Calculated properties

According to WC, Li3Ga2AlO6 [C2/m] has a formation energy of -2.35 eV per atom.
At the PBE+D3 level, Al3P2As [Cm] shows a volume of 21.4 Å³ per atom.
According to PBEsol, the (10-10) surface of RhPt [R-3m] (3.9 Å film) has a surface energy of 2.44 J/m².
At the PBEsol level, VPtNi(110) surface [Pmmm] (4.3 Å thick film) shows a mean distance to the nearest neighbour of 2.418 Å, a distance between the film's outermost nuclei of 2.114 Å and a shortest distance between two atoms of 2.316 Å.
At the LDA level, a freestanding sheet of 12R-PbI2 [R-3m] (number of layers: 2) shows an electron affinity of 4.18 eV.
At the PBE level, ZnSnO3(100) surface [C2/m] (12.6 Å thick film) shows a mean distance to the nearest neighbour of 1.980 Å, a distance between the film's outermost nuclei of 10.65 Å and a shortest distance between two atoms of 1.926 Å.
According to PBEsol, GdYN2(110) surface [P4/mmm] (4.9 Å thick film) has a net magnetic moment of 1.75 μB per atom.
According to PBEsol, TaRu3 [Pm-3m] has a density of states within about 0.2 eV of the Fermi level of 1.096 states/eV per atom and a mean Fermi velocity of 4.896 10⁵ m/s.